Relaxed structures from a DFT study of B on Al's site next to O on N's site in AlN (P63mc)

They can include metastable forms, forms that only their symmetry keeps from distorting, and reference structures, such as a clean host or a free molecule. Many lattices were held, and may come from another functional. Learned potentials proposed many of the starting structures, and made any amorphous part.

A supercell with the defect (35 Al, 1 B, 35 N and 1 O atoms, charge -1), relaxed in r2SCAN:
72
Lattice="-7.7678 -2.6908 -4.9789 7.7678 2.6908 -4.9789 4.6607 -8.0725 4.9789" pbc="T T T"
N 1.563 -0.884 -8.068
N -1.541 -0.841 -8.038
Al 0.011 -1.772 -7.475
N -1.592 -4.494 -5.631
N 1.57 -4.459 -5.571
N 4.655 -4.481 -5.563
N -3.096 -1.812 -5.589
N 0.032 -1.79 -5.577
N 3.141 -1.773 -5.582
N 4.655 0.905 -5.575
Al -3.168 -3.627 -5.065
Al 4.666 -6.272 -4.969
Al -0.025 -3.596 -5.014
Al 4.676 -0.881 -4.994
Al 6.198 1.817 -4.961
Al 1.563 -6.236 -4.943
Al 3.119 -3.54 -4.936
Al -1.517 -0.923 -4.95
Al 1.6 -0.909 -4.936
N -0.118 -3.657 -3.168
O 4.924 -0.73 -3.19
N -4.646 -6.281 -3.087
N -1.565 -6.305 -3.083
N 7.788 -6.277 -3.079
N 4.669 -6.231 -3.067
N -3.147 -3.605 -3.138
N 6.238 -3.571 -3.09
N 3.147 -3.438 -3.058
N -1.489 -0.944 -3.054
N 1.698 -0.939 -3.058
N 7.794 -0.892 -3.06
N 1.563 -6.195 -3.047
Al -3.106 -7.203 -2.487
Al 6.219 -7.163 -2.488
Al 0.027 -7.14 -2.491
Al 3.103 -7.116 -2.47
Al -4.667 -4.487 -2.493
Al -1.599 -4.507 -2.521
Al 7.786 -4.484 -2.478
Al 4.644 -4.41 -2.487
Al -3.072 -1.81 -2.509
Al 6.244 -1.788 -2.52
Al 9.347 -1.803 -2.49
Al 4.696 0.94 -2.494
Al 1.521 -4.261 -2.416
Al 0.177 -1.938 -2.417
B 2.349 -2.232 -2.217
N 3.035 -1.836 -0.729
N -1.549 -9.875 -0.581
N 0.002 -7.191 -0.587
N 3.117 -7.192 -0.567
N 6.221 -7.179 -0.584
N -1.558 -4.487 -0.6
N 4.653 -4.488 -0.585
N 7.773 -4.469 -0.576
N 10.874 -4.468 -0.572
N 1.534 -4.539 -0.513
N -0.053 -1.787 -0.513
Al 0.007 -8.983 -0.003
Al -1.55 -6.283 -0.01
Al 1.56 -6.309 0.024
Al 4.667 -6.287 0.01
Al 7.77 -6.271 0.001
Al 0.007 -3.587 0.02
Al 3.079 -3.596 -0.016
Al 6.203 -3.586 -0.005
Al 1.536 -0.92 -0.016
N 1.582 -6.305 1.926
N 4.697 -6.315 1.912
N 7.803 -6.267 1.902
Al 3.141 -7.223 2.505
Al 6.274 -7.227 2.494

A supercell with the defect (35 Al, 1 B, 35 N and 1 O atoms, charge -1), relaxed in HSE06:
72
Lattice="-7.7678 -2.6908 -4.9789 7.7678 2.6908 -4.9789 4.6607 -8.0725 4.9789" pbc="T T T"
N 1.564 -0.884 -8.069
N -1.54 -0.839 -8.037
Al 0.012 -1.771 -7.476
N -1.593 -4.494 -5.631
N 1.57 -4.458 -5.571
N 4.653 -4.481 -5.561
N -3.096 -1.813 -5.589
N 0.033 -1.79 -5.577
N 3.142 -1.772 -5.582
N 4.654 0.905 -5.576
Al -3.17 -3.628 -5.068
Al 4.665 -6.272 -4.969
Al -0.026 -3.596 -5.015
Al 4.678 -0.88 -4.994
Al 6.197 1.818 -4.961
Al 1.563 -6.235 -4.942
Al 3.117 -3.539 -4.933
Al -1.517 -0.924 -4.949
Al 1.6 -0.911 -4.933
N -0.119 -3.658 -3.169
O 4.929 -0.727 -3.191
N -4.645 -6.28 -3.089
N -1.565 -6.306 -3.083
N 7.787 -6.277 -3.078
N 4.669 -6.229 -3.066
N -3.149 -3.606 -3.141
N 6.237 -3.57 -3.09
N 3.144 -3.43 -3.052
N -1.488 -0.944 -3.053
N 1.703 -0.946 -3.052
N 7.797 -0.892 -3.06
N 1.563 -6.194 -3.046
Al -3.106 -7.203 -2.487
Al 6.219 -7.163 -2.488
Al 0.027 -7.14 -2.491
Al 3.102 -7.114 -2.47
Al -4.668 -4.487 -2.493
Al -1.6 -4.508 -2.522
Al 7.786 -4.483 -2.478
Al 4.642 -4.408 -2.487
Al -3.072 -1.81 -2.51
Al 6.246 -1.787 -2.521
Al 9.348 -1.803 -2.49
Al 4.697 0.941 -2.495
Al 1.52 -4.259 -2.415
Al 0.179 -1.94 -2.415
B 2.355 -2.229 -2.217
N 3.031 -1.838 -0.74
N -1.55 -9.875 -0.58
N 0.002 -7.192 -0.587
N 3.117 -7.193 -0.566
N 6.221 -7.18 -0.581
N -1.558 -4.487 -0.601
N 4.652 -4.488 -0.585
N 7.773 -4.468 -0.575
N 10.873 -4.468 -0.571
N 1.534 -4.541 -0.512
N -0.055 -1.786 -0.513
Al 0.007 -8.983 -0.003
Al -1.55 -6.283 -0.011
Al 1.56 -6.31 0.025
Al 4.667 -6.287 0.01
Al 7.769 -6.271 0
Al 0.008 -3.587 0.018
Al 3.077 -3.596 -0.019
Al 6.202 -3.586 -0.005
Al 1.535 -0.922 -0.019
N 1.583 -6.305 1.927
N 4.698 -6.317 1.913
N 7.803 -6.268 1.902
Al 3.141 -7.224 2.505
Al 6.274 -7.231 2.494

A supercell with the defect (35 Al, 1 B, 35 N and 1 O atoms, charge -1), relaxed in PBEsol:
72
Lattice="-7.7678 -2.6908 -4.9789 7.7678 2.6908 -4.9789 4.6607 -8.0725 4.9789" pbc="T T T"
N 1.564 -0.883 -8.072
N -1.543 -0.839 -8.035
Al 0.011 -1.77 -7.478
N -1.592 -4.494 -5.632
N 1.572 -4.457 -5.572
N 4.651 -4.482 -5.562
N -3.095 -1.812 -5.586
N 0.034 -1.789 -5.578
N 3.139 -1.774 -5.584
N 4.654 0.904 -5.576
Al -3.17 -3.629 -5.07
Al 4.666 -6.273 -4.97
Al -0.025 -3.596 -5.019
Al -1.516 -0.924 -4.95
Al 4.672 -0.882 -4.992
Al 6.194 1.818 -4.959
Al 1.563 -6.234 -4.943
Al 3.118 -3.538 -4.931
Al 1.6 -0.911 -4.931
N -0.116 -3.656 -3.17
O 4.912 -0.736 -3.183
N -4.644 -6.28 -3.091
N -1.565 -6.306 -3.081
N 7.789 -6.278 -3.077
N 4.668 -6.226 -3.065
N -3.15 -3.607 -3.143
N 6.24 -3.573 -3.09
N -1.483 -0.948 -3.051
N 7.794 -0.891 -3.061
N 1.564 -6.186 -3.045
N 3.144 -3.414 -3.047
N 1.715 -0.955 -3.048
Al -3.107 -7.206 -2.488
Al 6.218 -7.163 -2.489
Al 0.028 -7.138 -2.491
Al 3.102 -7.113 -2.469
Al -4.67 -4.488 -2.494
Al -1.602 -4.508 -2.521
Al 7.787 -4.485 -2.476
Al 4.641 -4.405 -2.489
Al -3.072 -1.812 -2.51
Al 6.243 -1.79 -2.523
Al 9.348 -1.804 -2.492
Al 4.694 0.94 -2.492
Al 1.521 -4.266 -2.416
Al 0.172 -1.935 -2.417
B 2.367 -2.222 -2.217
N 3.034 -1.836 -0.754
N -1.549 -9.875 -0.581
N 0.002 -7.191 -0.587
N 3.116 -7.194 -0.566
N 6.219 -7.181 -0.582
N -1.558 -4.486 -0.6
N 4.652 -4.488 -0.585
N 7.774 -4.469 -0.572
N 10.872 -4.468 -0.57
N 1.535 -4.542 -0.513
N -0.056 -1.784 -0.514
Al 0.007 -8.983 -0.002
Al -1.551 -6.283 -0.011
Al 1.559 -6.312 0.027
Al 4.666 -6.286 0.009
Al 7.768 -6.273 0.002
Al 0.008 -3.586 0.015
Al 3.078 -3.594 -0.021
Al 6.203 -3.585 -0.004
Al 1.537 -0.922 -0.021
N 1.585 -6.307 1.93
N 4.7 -6.32 1.913
N 7.803 -6.265 1.905
Al 3.143 -7.226 2.506
Al 6.276 -7.233 2.492

A supercell with the defect (35 Al, 1 B, 35 N and 1 O atoms, charge -1), relaxed in RPBE:
72
Lattice="-7.7678 -2.6908 -4.9789 7.7678 2.6908 -4.9789 4.6607 -8.0725 4.9789" pbc="T T T"
N 1.563 -0.883 -8.072
N -1.544 -0.84 -8.035
Al 0.011 -1.771 -7.479
N -1.592 -4.495 -5.632
N 1.572 -4.457 -5.572
N 4.652 -4.482 -5.562
N -3.094 -1.811 -5.584
N 0.034 -1.789 -5.578
N 3.138 -1.774 -5.585
N 4.653 0.903 -5.575
Al -3.168 -3.628 -5.068
Al 4.666 -6.273 -4.97
Al -0.025 -3.596 -5.02
Al 4.671 -0.883 -4.993
Al 6.193 1.819 -4.959
Al 1.563 -6.233 -4.942
Al 3.118 -3.539 -4.934
Al -1.516 -0.925 -4.949
Al 1.6 -0.91 -4.934
N -0.118 -3.658 -3.171
O 4.9 -0.743 -3.178
N -4.645 -6.28 -3.092
N -1.565 -6.307 -3.081
N 7.79 -6.278 -3.076
N 4.669 -6.228 -3.065
N -3.149 -3.606 -3.142
N 6.24 -3.574 -3.09
N 3.151 -3.417 -3.052
N 1.716 -0.946 -3.052
N 7.793 -0.892 -3.061
N 1.565 -6.184 -3.044
N -1.48 -0.948 -3.05
Al -3.107 -7.205 -2.488
Al 6.219 -7.163 -2.489
Al 0.029 -7.137 -2.491
Al 3.102 -7.113 -2.469
Al -4.67 -4.488 -2.495
Al -1.603 -4.508 -2.521
Al 7.787 -4.485 -2.476
Al 4.643 -4.408 -2.489
Al -3.07 -1.812 -2.51
Al 6.242 -1.792 -2.522
Al 9.347 -1.804 -2.493
Al 4.692 0.941 -2.491
Al 1.523 -4.262 -2.417
Al 0.176 -1.936 -2.418
B 2.361 -2.225 -2.216
N 3.04 -1.833 -0.75
N -1.549 -9.875 -0.581
N 0.002 -7.192 -0.587
N 3.116 -7.195 -0.566
N 6.219 -7.181 -0.583
N -1.559 -4.486 -0.599
N 4.652 -4.488 -0.585
N 7.774 -4.468 -0.572
N 10.872 -4.467 -0.57
N 1.535 -4.544 -0.512
N -0.057 -1.784 -0.513
Al 0.007 -8.983 -0.002
Al -1.551 -6.284 -0.012
Al 1.56 -6.314 0.027
Al 4.666 -6.286 0.009
Al 7.768 -6.272 0.001
Al 0.008 -3.586 0.014
Al 3.078 -3.593 -0.022
Al 6.203 -3.585 -0.004
Al 1.538 -0.923 -0.022
N 1.585 -6.308 1.93
N 4.699 -6.319 1.913
N 7.802 -6.263 1.905
Al 3.143 -7.226 2.506
Al 6.275 -7.229 2.493
